DFT results

## amorphous In-Ga-O with In:Ga = 3:1, In atom (bonded to 5 O; to 6 O without the defect; 2.62 Å from the defect) at interstitial H (charge +1; as a hydroxyl; nearest metals In at 2.6 Å, In at 2.6 Å, In at 2.6 Å, In at 2.8 Å and In at 3.2 Å)
HSE06 on r²SCAN geometries results
remark: such values missed their lab check, which had only other elements; a learned potential made the glass; includes a lasting rearrangement of the glass
quadrupole coupling constant C_Q of ¹¹⁵In: 199 MHz

## amorphous SiO2 on rutile SnO2(101), Si atom (bonded to 4 O at 1.60 to 1.64 Å; 5.9 Å into the amorphous SiO2 from the interface) in a stack
HSE06 ΔSCF results
remark: atoms' shifts narrowly missed their lab check; one small model of the interface; the frozen core made Si's shifts 12% too large in test molecules
Si 2p core-electron binding energy shift (ΔCEBE), with the a-SiO2 interior average set to zero: 0.01 eV

## alpha-cristobalite SiO2 (101) surface carrying 4.9 × 10¹⁴ single silanols/cm², band of the antisymmetric N-C stretch of CH3 bonded to N (mixed with the rock of CH3 bonded to N; one mode per cell) at the reacting site after the step O-Hf(C5H5)(NMe2)2* → O-HfH(C5H5)(NMe2)* + MeN=CH2 (earlier: HfCp(NMe2)3 binds at O-H and loses NMe2 as HNMe2), cell area 1.6 nm²
DFT (PBEsol) results
remark: not checked against measurements; the product may have lower forms
IIR per cell (E ⊥ surface): 16 km/mol

## initially clean ZrN(100) after adsorption of 9.5 F atoms per nm², removal of one surface atom as ZrF4(g), 0.84 nm² surface cell
rev-vdW-DF2//r²SCAN+rVV10 results
remark: not checked against measurements; a rebuilt layer, which a real surface needn't reach; an upper bound
ΔE_rem (minimum over sites found, any ligands supplied by the surface): 3.59 eV

## wurtzite AlN in P63mc, Ge on Al's site next to Ge on Al's site, charge -1, spin 1/2, about Cs symmetry, nucleus: N with 3 Al at 1.86 to 1.89 Å and 1 Ge at 2.03 Å, 4.34 Å from the atom with the most spin, mean of 2 alike
PBEsol on HSE06 geometries results
remark: this charge is never the stable one
¹⁴N isotropic hyperfine coupling constant: 13.9 MHz
¹⁴N dipolar HFCC A_dip (A∥ = A_iso + 2A_dip): 1.58 MHz
¹⁴N NQCC: 1.17 MHz
N↑ − N↓ in the atom's Voronoi cell: 0.035 electrons

## borosilicate glass with four B to 15 Si (modelled as Si30B8O72), reaction Si-O + NH3 → Si-NH2 + H-O of one molecule with one Si-O bond, at one 1.63 Å bond picked for a low transition state and for a low product, with the attacked Si bonded to 4 O, and the leaving O to 1 B and 1 Si at an angle of 137° to the bond, in the product
r²SCAN+rVV10 results
remark: the glass is a bond-switching model
d(Si–O) between the attacked and leaving atoms: 2.99 angstrom
distance of the molecule's nitrogen atom from the attacked silicon atom: 1.72 angstrom
distance d(N–H) between the molecule's N and the H being transferred: 1.71 angstrom
distance between the leaving O and the transferred H: 1.00 angstrom

## beta-Ga2O3 in C2/m, Mg on Ga's site next to Mg on Ga's site, charge 0, spin 1, on the Ga site with 4 O at a mean 1.84 Å and the Ga site with 6 O at a mean 2.00 Å, about C1 symmetry, nucleus: O with 3 Ga at 1.87 to 2.02 Å, 3.96 Å from the atom with the most spin
DD-PBE0 on HSE06 geometries results
isotropic ¹⁷O HFCC: -27.6 MHz
A_dip(¹⁷O) (A∥ = A_iso + 2A_dip): -20.5 MHz
quadrupolar coupling constant χ of oxygen-17: 1.04 MHz
N↑ − N↓ in the atom's Voronoi cell: 0.241 electrons

## H3PO4 attack on a Ge(OH)3-OGe(OH)3 cluster representing GeO2 with Ge–O bond rupture in aqueous medium, explicit solvation by 6 further H2O, 1 mol dm⁻³ etchant, by an associative mechanism
r²SCAN-D4/SMD//B3LYP-D4 results
remark: this method missed its lab check; B3LYP-D4 and ωB97M-V disagree, so the saddle may be misplaced
Gibbs energy of activation at 25 °C taken as the largest increase from the reactants or any preceding minimum: 32.9 kJ mol⁻¹
log10 of the Eyring rate constant per bond (s⁻¹) at 25 °C and 1 M etchant: 7.0

## splitting of surface-bound WOCl4 into adsorbed WCl4 and one oxygen adatom on the silicon-terminated (112) face of tetragonal WSi2 precovered with 18.5 tungsten atoms per square nanometer, surface cell area 1.24 nm²
harmonic transition-state theory on r²SCAN+rVV10//rev-vdW-DF2 results
remark: the same calculation in rev-vdW-DF2 missed its lab check on clean surfaces' barriers; the barrier may be far too high, as the path may not begin at the reactant's lowest pose; the saddle has no imaginary mode on a rigid slab; the layer is metastable; may be too fast, as any rise to the separated fragments isn't counted; further bonds break past the saddle
log10 of the reactive uptake coefficient per gas-surface collision at T = 300 °C: 0.0

## decomposition of surface-bound Si2Cl6 to surface-bound SiCl2SiCl3 and Cl on Si-terminated ZrSi2(021) (c < a < b)
rev-vdW-DF2 results
remark: not checked against measurements; an adsorbed state has a lower form, perhaps behind a barrier
ΔrE for separately adsorbed species: -1.69 eV

## bare Cu(100), band of the antisymmetric C-H stretch of CH3 bonded to Si (6 modes per cell) at the reacting site after the step SiMe3(NMe2) → SiMe3* + NMe2*, 1.0 nm² cell
rev-vdW-DF2 results
remark: the product may have lower forms
bond length averaged over the stretching bonds: 1.104 angstrom

## gas-phase reaction Nb(N(CH3)2)5 + H → Nb(CH3NCH2)(N(CH3)2)4 + H2
r²SCAN-D4//ωB97X-D3(BJ) results
remark: the same calculation in ωB97M-V missed its lab check on activation energies
doublet TS enthalpy relative to isolated reactants (T = 298 K): -22.7 kJ mol⁻¹

## hydroxylated hexagonal La2O3(0001), with 10.0 OH per nm², In atom (in C2H6In; bonded to 2 C, and to 2 O of the surface) of the adsorbed product of the step O-H* + InMe3 → O-InMe2* + CH4, coverage 0.83 per nm²
PBEsol ΔSCF on r²SCAN+rVV10 geometries results
remark: not checked against measurements; one of several forms of this termination; the surface is metastable, as it has a lower form; the product may have lower forms; a little less sure, as it converged slowly
In 3d5/2 core-level shift vs. In bonded to 3 C in gas-phase TMIn: -2.37 eV

## (001)-oriented ferroelectric PbZr0.5Ti0.5O3 film (P4mm) sandwiched between short-circuited nickel-terminated NiAl(001) electrodes, 17 cation planes thick, ending in PbO, ordered alloy, CsCl-type NiAl strained to fit the film, abrupt single-domain model
r²SCAN+rVV10 results
remark: the same calculation in HSE06 missed its lab check
electron SBH at the interface on the tail side of the polarization vector: 1.50 eV
conduction-band offset from the electrode Fermi level (P toward the interface): 0.78 eV
hole Schottky barrier height with polarization pointing away from the interface: 1.31 eV
hole barrier height for polarization directed toward the interface: 2.04 eV

## Si2Cl6* → 2 SiCl3* on Si-terminated NiSi2(111) with 15.6 nm⁻² of preadsorbed Ni, surface cell area 1.15 nm²
optB88-vdW//rev-vdW-DF2 results
remark: the same calculation in rev-vdW-DF2 missed its lab check on clean surfaces' barriers; only an estimate, as no saddle converged; further bonds break past the saddle
activation energy from the adsorbed reactant: 0.26 eV
reverse activation energy relative to the separately adsorbed products: 2.61 eV
saddle-point energy with respect to the gaseous reactant: -0.83 eV

## a-InGaZnO (In:Ga:Zn = 2:1:3), Zn atom (bonded to 4 O at 1.86 to 2.03 Å), no defects, quench #3
r²SCAN with semicore states results
remark: such values missed their lab check; a learned potential made the glass
⁶⁷Zn quadrupolar coupling constant C_Q: 25.4 MHz